DFT results

| Formula | Space group | Case | Method | Result |
|---|---|---|---|---|
| CoPd2Pt | R3m, No. 160 | - | SOGGA11 | electronic density of states near the Fermi level (within about 0.4 eV) 1.239 states/eV per atom; spin polarization near the Fermi level -35.69 %; maximum local spin moment 1.996 Bohr magnetons |
| Ag2NiCr2Se6 | C2/m | neutral Se vacancy (site 2 of 2), 33-atom cell | r2SCAN+rVV10 | electronic density of states near the Fermi level (within about 0.4 eV) 0.275 states/eV per atom; cell spin magnetic moment 0.097 Bohr magnetons; maximum local spin moment 3.053 Bohr magnetons |